{"formula": "TlInCr2O8·2H2O", "sg": "C2/m", "xc": "r2SCAN shifted to the HSE06 gap", "refractive index at 589 nm for light polarized at 50° to a": 2.10, "index of refraction for b-polarized light (589 nm)": 2.16, "index of refraction at 589 nm for light polarized 26° from the c-axis": 2.21}
{"formula": "K3Sc2TiTe6", "sg": "C2/m", "xc": "r2SCAN+rVV10 shifted to the HSE06 gap", "RI (λ = 589 nm, ⊥ ab plane)": 2.68, "index of refraction at 27° to the b-axis for a wavelength of 589 nm": 3.28, "refractive index at 589 nm for light polarized at 27° to a": 3.41}
{"formula": "monoclinic Li2Cu2PuS4", "sg": "No. 12", "xc": "r2SCAN shifted to the HSE06 gap", "refractive index at 589 nm for light polarized at 19° to a": 2.41, "index of refraction for b-polarized light (589 nm)": 2.19, "index of refraction at 589 nm for light polarized 14° from the c-axis": 2.55}
{"formula": "tetragonal ordered KGa0.5Al0.5Se2", "sg": "No. 82", "xc": "r2SCAN+rVV10 shifted to the HSE06 gap", "ordinary index n_o at 589 nm (E ⊥ c)": 2.37, "index of refraction along c at a wavelength of 589 nm": 2.22}